Calculated properties

sixth transition state in the aqueous cleavage of the Si-H bond of SiH(NH2)2-H (a cluster model of hydrogen-rich nitride or polysilazane) by water, 3 further explicit waters, in pure water, associative path; at this point: H transfer by ωB97M-V/SMD//B3LYP-D4 → charge of the central Si in Knizia's intrinsic atomic orbital scheme 1.58 e, IAO charge on the leaving H -0.41 e
6-atom manganese cluster adsorbed on θ-TaN(0001) whose next N sites are all filled by NH, most stable configuration found, no reaction with the surface by PBEsol (remark: the same calculation in r2SCAN+rVV10 missed its lab check; a larger cell may hold a lower, longer shape; rests on an intact structure that is metastable against reacting with the surface; its magnetic state differs between methods; an idealized termination) → per-atom dissociation energy of the supported cluster into isolated adatoms -0.14 eV, E_(N−1) + E<sub>1</sub> − E<sub>N</sub> (adsorbed clusters and isolated adatom) -0.08 eV, E<sub>b</sub>/n relative to isolated gas-phase atoms (positive = bound) 2.85 eV, fragmentation energy into adsorbed clusters of 4 and 2 atoms -0.53 eV, fragmentation energy into adsorbed clusters of 3 and 3 atoms -1.57 eV
hexagonal TiB<sub>2</sub> (space group #191), C<sub>i</sub> diffusion, highest-energy transition state of 3D migration, C neighboring 2 B, host B off-site by r2SCAN → Bader charge on C -2.21 e, C Bader volume 10.1 Å3
amorphous In-Ga-Zn oxide (In:Ga:Zn = 4:2:3), O atom (bonded to 3 In and 1 Zn; 3.63 Å from the defect) at an O vacancy with one H 2.2 Å away (charge -1; as H on metal; the missing O was bonded to 2 In and 2 Ga; the metals nearest to the vacant site are In at 1.5 Å, Zn at 1.7 Å, In at 2.3 Å, Ga at 2.8 Å and Ga at 3.7 Å) by HSE06 on r2SCAN geometries (remark: such values missed their lab check; a learned potential made the glass; metals trap two of the electrons, and in HSE06 such forms are almost never as stable as charge +1) → ¹⁷O quadrupole coupling constant (C_Q) 2.43 MHz
MoC (space group P-6m2), Rh on Mo's site by r2SCAN → Bader charge on Rh 0.33 e, μ(Rh) 0 Bohr magnetons, relaxation volume -0.9 Å3, d<sub>min</sub>(Rh-C) 2.22 Å, d<sub>min</sub>(Rh-Mo) 2.81 Å
N absorbed interstitially just beneath the NiSi(010) surface with Ni/Si termination, axes b < a < c, 1.7 N atoms/nm², most stable site up to 2.15 Å deep by rev-vdW-DF2 (remark: a host atom moved far off its site; metastable, as a structure with a displaced host atom lies lower) → vertical position of N above the clean surface's outermost atoms -0.45 Å, distance from the nitrogen atom to its nearest silicon neighbor 1.73 Å, distance from the nitrogen atom to its nearest nickel neighbor 1.97 Å, N Bader charge -1.78 e
clean monoclinic HfO<sub>2</sub>(-111), reaction N2H4 → NHNH2* + H* (dissociative adsorption), cell area 1.31 nm² by r2SCAN+rVV10 → E<sub>HOMO</sub> − E<sub>vac</sub> of the slab before the reaction step -6.86 eV, vacuum-aligned lowest empty level of the slab before the surface reaction -2.34 eV, transition-state shift in the cell's outward dipole with respect to the surface before the reaction step 0.46 e Å
α-Al<sub>2</sub>O<sub>3</sub>, Se<sub>O</sub>, charge +1, spin 1/2, about C2 symmetry, nucleus: Al with 5 O at 1.76 to 2.12 Å and 1 Se at 2.33 Å, 2.33 Å from the atom with the most spin, mean of 2 alike by PBEsol on HSE06 geometries (remark: this charge is never the stable one; the isotropic part lacks core polarization) → isotropic hyperfine parameter a for ²⁷Al 14.1 MHz, ²⁷Al dipolar hyperfine coupling b (A<sub>∥</sub> = a<sub>iso</sub> + 2b) 3.25 MHz
Mo on Al's site near the interface of amorphous Al2O3 on monolayer MoS2, 5.0 Å into the amorphous Al2O3 from interface 1, at a site bonded to 4 O by TASK (remark: one site in one model; shallow levels aren't counted; includes a wider rearrangement of the stack) → most stable charge state for E<sub>F</sub> at the valence band maximum of monolayer MoS<sub>2</sub> 2 e, q<sub>stable</sub> (E<sub>F</sub> = E<sub>CBM</sub> of monolayer MoS<sub>2</sub>) 1 e
hexagonal Ru (space group #194), cleavage along a (0001) plane doped with Te at Ru sites, 1 Te per 4 primitive in-plane unit cells (planar density 3.95 × 10¹⁴ cm⁻²), electrically neutral cell, fracture plane between layers initially 2.13 Å apart by r2SCAN+rVV10 on r2SCAN geometries (remark: not checked against measurements) → change in the work of rigid separation from the pure host value, per tellurium atom -2.61 eV, critical stress σ<sub>c</sub> for rigid cleavage, estimated at the r²SCAN peak-stress opening 32.0 GPa, relative change in cohesive strength vs. the pure crystal (estimated at the r2SCAN peak-stress separation) -23.9 %
amorphous indium-zinc oxide (1:3 In:Zn), In atom (with a share of the trapped electrons; neighbours O at 2.19, 2.22, 2.29 and 2.38 Å; nearest metal Zn at 2.82 Å; 2.88 Å from the defect) at interstitial H (charge -1; as a hydroxyl; nearest metals Zn at 2.4 Å, Zn at 2.7 Å, Zn at 2.7 Å, In at 2.8 Å and In at 2.9 Å) by r2SCAN (remark: not checked against measurements; a learned potential made the glass; it may ionize in a larger cell; metals trap two of the electrons, and in HSE06 such forms are almost never as stable as charge +1; includes a lasting rearrangement of the glass; without the cell's charged background, about 0.2 eV higher per unit of positive charge; with the core hole its sign may differ) → initial-state indium 1s core-electron binding energy minus its mean value in the film without defects 0.17 eV, initial-state In 1s core-level binding energy shift relative to the same atom in the defect-free structure 0.19 eV
(100) ScF<sub>3</sub> at the fivefold site, reaction Sc(SCH3)2* + F* → Sc vacancy + ScF(SCH3)2(g) at a top Sc atom (originally bonded to 5 F), 1.62 nm² supercell by ωB97M-V//r2SCAN+rVV10 (remark: not checked against measurements; a state may be metastable; includes a rearrangement of the surface; the vacancy's form may be peculiar to r2SCAN+rVV10) → etch product desorption energy 6.02 eV
Ga<sub>2</sub>O<sub>3</sub> in the amorphous state, O atom (neighbours Ga at 1.82 Å (which has 4 O), Ga at 1.94 Å (5 O), Ga at 1.98 Å (6 O); 2.28 Å from the defect) at an O vacancy (charge +2; the missing O was bonded to 3 Ga; nearest metals Ga at 2.1 Å, Ga at 2.1 Å, Ga at 2.2 Å, Ga at 3.1 Å and Ga at 3.1 Å) by r2SCAN (remark: such values missed their lab check; a learned potential made the glass) → ¹⁷O quadrupole coupling constant (C_Q) 3.70 MHz, quadrupolar asymmetry 0.58
Nb3Al (space group Pm-3n), free-standing 1.02 nm diameter [100] nanowire, 24 atoms per repeat, as Al6Nb18 by PBEsol on rescaled r2SCAN geometries (remark: not checked against measurements) → energy per atom relative to the bulk crystal at 0 K 1.088 eV per atom, excess energy per unit nominal surface area at 0 K 2.56 J/m^2
monoclinic P21/c phase of HfO<sub>2</sub> with 3.12 cat.% Ca, a compensating O-vacancy site fraction of 1.56% and an uncompensated one of 1.56%, σ = 0, single SQS configuration, Hf<sub>31</sub>CaO<sub>62</sub> by HSE06 (remark: not checked against measurements) → shortest cell edge in the pseudocubic setting 5.135 Å, intermediate pseudocubic lattice parameter 5.176 Å, longest cell edge in the pseudocubic setting 5.307 Å
bare Au(111) substrate, ordered monolayer of the carboxylic acid C12H22O2 (R-COOH → RCOO* + ½ H2, R = undec-10-enyl), surface density 4.58 molecules per nm², 1 in each cell by r2SCAN+rVV10 on rev-vdW-DF2 geometries (remark: this kind of calculation missed its lab check; such changes were mostly too negative; without the herringbone reconstruction) → work function shift ΔΦ on coating -0.46 eV
cubic Ta (space group #229), Ar–vacancy complex, Ar at a site neighboring 9 Ta by r2SCAN → d<sub>min</sub>(Ar-Ta) 2.66 Å, distance from Ar to the nearest ideal Ta lattice site (vacant) 0.69 Å
O vacancy with added H near the interface of monoclinic HfO<sub>2</sub>(001) on amorphous SiO<sub>2</sub>, 0.6 Å from interface 1 on the amorphous SiO<sub>2</sub> side by HSE06 (remark: one site in one model) → total spin magnetization in charge state +1 0.00 Bohr magnetons, nearest-neighbor distance of the H atom, to Si, charge state +1 1.514 Å, IAO atomic charge of H for the defect in charge state +1 -0.24 e
Ni_i in amorphous GeSe, q = +1, mean over supercells by HSE06 on r2SCAN geometries (remark: not checked against measurements; a learned potential made the glass; charge or spin leaves the guest in some cells) → activation barrier for moving 10 Å from the ground-state site 0.99 eV
amorphous indium-gallium oxide (1:5 In:Ga), Ga atom (bonded to 5 O; 3.65 Å from the defect) at an O vacancy (charge 0; the missing O was bonded to 1 In and 2 Ga; nearest metals In at 1.4 Å, Ga at 1.5 Å, Ga at 2.5 Å, In at 3.4 Å and Ga at 3.6 Å) by HSE06 on r2SCAN geometries (remark: such values missed their lab check; a learned potential made the glass; the sign means little, as η is near 1) → C_Q(⁷¹Ga) -21.9 MHz
gaseous W(CO)4(NH3), name: amminetetracarbonyltungsten by G0W0@ωB97X-D3(BJ)//ωB97X-D3(BJ) (remark: not checked against measurements) → binding energy of occupied level 13 counted down from the HOMO, degenerate levels counted once 18.6 eV, binding energy of occupied level 14 counted down from the HOMO, degenerate levels counted once 18.8 eV, binding energy of occupied level 15 counted down from the HOMO, degenerate levels counted once 18.9 eV, binding energy of occupied level 16 counted down from the HOMO, degenerate levels counted once 30.1 eV, binding energy of occupied level 17 counted down from the HOMO, degenerate levels counted once 32.9 eV, binding energy of occupied level 18 counted down from the HOMO, degenerate levels counted once 33.9 eV
the first intermediate in the aqueous cleavage of the Ti-N bond of Ti(OH)3-NHTi(OH)3 (a cluster model of the oxidised surface of a nitride of Ti) by H2PO4⁻, 3 further explicit waters, etchant at 1 mol/L, a path on which the metal first binds the new group; at this point: with the bond whole and a new group other than water on the metal by ωB97M-V/SMD//B3LYP-D4 → Wiberg bond index of the Ti–N bond to the leaving group 0.56, charge of the central Ti in Knizia's intrinsic atomic orbital scheme 1.46 e, IAO charge on the leaving N -0.92 e
interstitial H near the interface of SiO<sub>2</sub> on Si<sub>0.5</sub>Ge<sub>0.5</sub>(001) strained to Si, z = 0.6 Å into a-SiO<sub>2</sub> (z = 0 at interface 1), nearest bonded atoms 2 Si at q = +1 and 1 Si at q = -1 by HSE06 (remark: one site in one model; shallow levels aren't counted; its rebonding leaves an atom further out short of a bond) → energetically favoured charge state with E<sub>F</sub> at the top of the Si<sub>0.5</sub>Ge<sub>0.5</sub> valence band 1 e, stable defect charge state at E<sub>F</sub> = E<sub>C</sub> of Si<sub>0.5</sub>Ge<sub>0.5</sub> -1 e
reaction Ni(CH2CHCH2)(Cp)* → Ni(CH2CHCH)(Cp)* + H* on Al/Ni-terminated NiAl(110) precovered with 10.7 H per nm², supercell area of 0.94 nm² by harmonic transition-state theory on r2SCAN+rVV10//rev-vdW-DF2 (remark: the same calculation in rev-vdW-DF2 missed its lab check on clean surfaces' barriers; the barrier may be too high, as the path starts above the reactants' lowest state; may be too fast, as any rise to the separated fragments isn't counted) → decadic logarithm of the forward rate coefficient in s⁻¹ at 200 °C -1.2, decadic logarithm of the forward rate coefficient in s⁻¹ at 300 °C 1.0, decadic logarithm of the forward rate coefficient in s⁻¹ at 400 °C 2.6, log10(s<sub>r</sub>) at 300 °C, with s<sub>r</sub> the reactive sticking coefficient without blocking by the layer -10.8